When a neutral Ta vacancy in TaNbW2C3 (R3m) (28-atom cell, from the pure elements) is calculated with r²SCAN, the E<sub>form</sub> is 2.58 eV. When a neutral V<sub>Al</sub> center in AlNTi (I-4m2) (vs. pure elements, 30 atoms/cell) is calculated with PET-OMat-S (machine-learned potential), the E<sub>form</sub> is 1.23 eV. When a neutral V<sub>Co</sub> center in Co<sub>2</sub>IrNb (P4/mmm) (vs. pure elements, 32 atoms/cell) is calculated with r²SCAN, the E<sub>form</sub> is 1.97 eV. When a neutral Si<sub>Co</sub> center (next to 4 Co, 4 Ir and 5 Si) in Co<sub>3</sub>IrSi<sub>2</sub> (Pmc2<sub>1</sub>) (vs. pure elements, 24 atoms/cell) is calculated with PBEsol, the E<sub>form</sub> is 0.44 eV. We ran LDA on a neutral V<sub>Sb</sub> center (next to 6 Sb) in Sb<sub>3</sub>Sn (Pmm2) (32-atom host supercell, Sn-rich regime) (remark: doubtful: it includes the strain energy of another functional's geometry) and found that its E<sub>form</sub> is 1.50 eV. We ran r²SCAN+SOC on a neutral Rh<sub>Ge</sub> center in Al<sub>4</sub>Ge<sub>2</sub>RhY (R-3m) (vs. pure elements, 32 atoms/cell) and found that its E<sub>form</sub> is 0.36 eV. When a neutral Al<sub>Pt</sub> center (next to 1 Al, 2 Ge, 4 Pt and 4 Sc) in AlGePt<sub>4</sub>Sc<sub>2</sub> (Amm2) (vs. pure elements, 24 atoms/cell) is calculated with SevenNet-0 (machine-learned potential), the E<sub>form</sub> is 0.11 eV. When a neutral Ra vacancy in RaHfO3 (Pm-3m) (35-atom cell, from the pure elements) is calculated with PBEsol, the E<sub>form</sub> is 8.61 eV. We ran r²SCAN on a neutral Sn interstitial in NiGaSn (F-43m) (24-atom cell, from the pure elements) and found that its E<sub>form</sub> is 3.23 eV. When a neutral Ru-on-W antisite in WRu5Si4 (P4/mmm) (40-atom cell, from the pure elements) is calculated with r²SCAN, the E<sub>form</sub> is -0.01 eV. We ran PBEsol on a neutral V<sub>O</sub> center (site 4 of 4) in As<sub>2</sub>CuMg<sub>2</sub>O<sub>8</sub> (P-1) (vs. pure elements, 26 atoms/cell) and found that its E<sub>form</sub> is 2.87 eV. When a neutral V<sub>Nb</sub> center (next to 4 Ge, 2 Nb, 4 Si and 2 Ti) in Ge<sub>3</sub>Nb<sub>4</sub>Si<sub>5</sub>Ti<sub>4</sub> (Pm) (vs. pure elements, 32 atoms/cell) is calculated with HSE06 (remark: doubtful: it includes the strain energy of another functional's geometry), the E<sub>form</sub> is 2.08 eV. We ran HSE06 on a neutral Ti<sub>Zr</sub> center (site 3 of 3) in N<sub>8</sub>Ti<sub>3</sub>Zr<sub>5</sub> (P2/m) (vs. pure elements, 32 atoms/cell) (remark: doubtful: it includes the strain energy of another functional's geometry) and found that its E<sub>form</sub> is 0.39 eV. We ran r²SCAN on a neutral Ga<sub>Mg</sub> center in GaMg<sub>2</sub>Ti (P4/mmm) (vs. pure elements, 32 atoms/cell) and found that its E<sub>form</sub> is -0.79 eV. We ran HSE06 on a neutral V<sub>Ni</sub> center in NiSiTi (P-62m) (vs. pure elements, 27 atoms/cell) (remark: doubtful: it includes the strain energy of another functional's geometry) and found that its E<sub>form</sub> is 2.68 eV. We ran vdW-DF2 on a neutral V<sub>Sr</sub> center (10-fold site) in AlHO<sub>4</sub>Sr<sub>3</sub> (I4/mcm) (vs. pure elements, 36 atoms/cell) (remark: doubtful: it includes the strain energy of another functional's geometry) and found that its E<sub>form</sub> is 7.88 eV. When a neutral V<sub>Co</sub> center (site 2 of 2) in AlCo<sub>3</sub>NbNi<sub>3</sub> (Amm2) (vs. pure elements, 32 atoms/cell) is calculated with PBEsol, the E<sub>form</sub> is 1.63 eV. When a neutral V<sub>In</sub> center (site 3 of 4) in AlIn<sub>4</sub>PSb<sub>4</sub> (Cm) (vs. pure elements, 30 atoms/cell) is calculated with MACE-MPA-0 (machine-learned potential), the E<sub>form</sub> is 1.23 eV. When a neutral Y<sub>Ni</sub> center in NiPb<sub>3</sub>Y<sub>5</sub> (P6<sub>3</sub>/mcm) (vs. pure elements, 36 atoms/cell) is calculated with LDA (remark: doubtful: it includes the strain energy of another functional's geometry), the E<sub>form</sub> is 1.20 eV. When a neutral Pb<sub>Te</sub> center (site 2 of 3) in Pb<sub>7</sub>SeTe<sub>6</sub> (I4/mmm) (vs. pure elements, 28 atoms/cell) is calculated with WC (remark: doubtful: it includes the strain energy of another functional's geometry), the E<sub>form</sub> is 1.75 eV. We ran rev-vdW-DF2 on a neutral V<sub>Ge</sub> center in FeGeNi<sub>6</sub> (P4/mmm) (vs. pure elements, 32 atoms/cell) (remark: doubtful: it includes the strain energy of another functional's geometry) and found that its E<sub>form</sub> is 2.49 eV. We ran r²SCAN+D3(BJ) on a neutral Pt<sub>Zn</sub> center (next to 8 La) in La<sub>6</sub>PtZn<sub>5</sub> (C2/m) (vs. pure elements, 36 atoms/cell) and found that its E<sub>form</sub> is -1.87 eV. We ran PBEsol on a neutral La vacancy in LaPt2Ag3 (P6/mmm) (36-atom cell, from the pure elements) and found that its E<sub>form</sub> is 5.10 eV. We ran PBEsol on a neutral V<sub>Rb</sub> center in AlRbS<sub>2</sub> (C2) (vs. pure elements, 32 atoms/cell) and found that its E<sub>form</sub> is 3.76 eV. We ran PET-OMAD-S (machine-learned potential) on a neutral La vacancy (next to 6 P) in La5P4Sb (C2/m) (30-atom cell, from the pure elements) and found that its E<sub>form</sub> is 4.40 eV. When a neutral P<sub>Rh</sub> center in skutterudite P<sub>3</sub>Rh (32-atom host supercell, Rh-rich regime) is calculated with r²SCAN+SOC (remark: doubtful: it includes the strain energy of another functional's geometry), the E<sub>form</sub> is 5.07 eV. We ran PBEsol on a neutral Bi<sub>i</sub> center in BiMg<sub>2</sub>O<sub>6</sub>Rh (R3) (vs. pure elements, 40 atoms/cell) and found that its E<sub>form</sub> is 1.37 eV. When a neutral V<sub>Y</sub> center (site 2 of 2) in In<sub>3</sub>Y (C2/m) (36-atom host supercell, In-rich regime) is calculated with r²SCAN, the E<sub>form</sub> is 0.13 eV. When a neutral V<sub>S</sub> center (next to 3 Cd and 1 Mg) in Cd<sub>4</sub>Mg<sub>2</sub>S<sub>3</sub>Se<sub>3</sub> (P3m1) (vs. pure elements, 36 atoms/cell) is calculated with r²SCAN, the E<sub>form</sub> is 3.59 eV. When a neutral V<sub>Y</sub> center (site 3 of 3) in Se<sub>5</sub>SiY<sub>5</sub> (P-1) (vs. pure elements, 33 atoms/cell) is calculated with HSE06 (remark: doubtful: it includes the strain energy of another functional's geometry), the E<sub>form</sub> is 4.03 eV. When a neutral O interstitial in Sr2Au2Al (Fdd2) (30-atom cell, from the pure elements) is calculated with r²SCAN, the E<sub>form</sub> is -5.03 eV. We ran optB86b-vdW on a neutral Cu-on-Ru antisite in RuCuAl4 (P4/mmm) (24-atom cell, from the pure elements) (remark: doubtful: it includes the strain energy of another functional's geometry) and found that its E<sub>form</sub> is 0.18 eV.